Q: What does transition-state theory on HSE06-D3(BJ)//r2SCAN+rVV10 give for the reaction O-H* + Hf(NMe2)4 → O-Hf(NMe2)3* + HNMe2 (Hf(NMe2)4 = tetrakis(dimethylamido)hafnium) at a full inhibitor layer of bis(dimethylamino)dimethylsilane (bound by SiMe2(NMe2)2 + H* → SiC4H12N* + C2H7N; 1.7 per nm²) on amorphous HfO2 with 6.7 OH per nm² (1.19 nm² cell, gas at 10 Pa) (remark: not checked against measurements; from a constrained structure, not a true saddle; includes a rearrangement of the surface; one patch of a glass that a learned potential made; the top may be a constrained point on the way into the layer; with estimated vibrations)?
A: The k_B T² d ln k/dT for the reaction from the adsorbed state at 250 °C is 1.02 eV, the base-10 logarithm of the unimolecular rate constant from the adsorbed state in s⁻¹ at 250 °C is -1.6, the common logarithm of the rate coefficient for the reverse process (per second) at 250 °C is 2.5 and the log10 of the reactive sticking probability at 250 °C is -11.9.

Q: What does transition-state theory on rev-vdW-DF2//r2SCAN+rVV10 give for the reaction O-H* + RuCpEt(CO)2 → O-RuEt(CO)2* + CpH (RuCpEt(CO)2 = dicarbonyl(cyclopentadienyl)(ethyl)ruthenium) at a full inhibitor layer of acetic acid (bound by AcOH + OH* → C2H3O2* + H2O; 3.4 per nm²) on amorphous SiO2 with 4.1 OH/nm² (1.45 nm² cell, gas at 10 Pa) (remark: not checked against measurements; one patch of a glass that a learned potential made; the slab has a lower form; with estimated vibrations)?
A: The k_B T² d ln k/dT for the reaction from the adsorbed state at 250 °C is 2.38 eV, the base-10 logarithm of the unimolecular rate constant from the adsorbed state in s⁻¹ at 250 °C is -10.9, the common logarithm of the rate coefficient for the reverse process (per second) at 250 °C is 3.6 and the log10 of the reactive sticking probability at 250 °C is -23.7.